At the BLYP level, C15 Ni2Y shows a calculated bandgap energy of 0.0 eV.

At the PBEsol level, monoclinic RbC2O2 in #12 (remark: without LO-TO splitting) shows a top zone-centre optical mode of 1790 cm-1.

At the r2SCAN level, D019 GaFe3 (ε_[0001] = +1.6%, uniaxial) shows a frequency of the lowest Γ-point optical mode (negative values denote imaginary frequencies) of 43.11 cm-1.

At the GW (G₀W₀@r²SCAN) level, trigonal LaLi2AgP2 in #164 (ε_[0001] = -3%, uniaxial) shows a calculated bandgap energy of 0.7 eV.

At the HSE06 level, Pt2AsTe in P-6m2 (remark: without LO-TO splitting) shows a top zone-centre optical mode of 169 cm-1.

According to optB88-vdW, monoclinic Pb3SnSTe2Se in #6 (remark: doubtful: it includes the strain energy of another functional's geometry) has an alloy formation enthalpy from the Pmm2 parent compounds SnPb3STe3 and SnPb3SSe3 of 3.822 meV/atom.

According to rev-vdW-DF2, cubic NbC (shear strain of +1.8% between the [110] and [001] directions) has a DOS within ~0.2 eV of EF of 0.371 states/eV per atom, a ⟨vF⟩ of 7.944 10⁵ m/s, an elastic strain energy of 1.805 meV/atom and a shear stress σs of 2.931 GPa.

According to PBEsol, triclinic K2I3Cl in #2 has a mean I NN distance of 3.008 Å.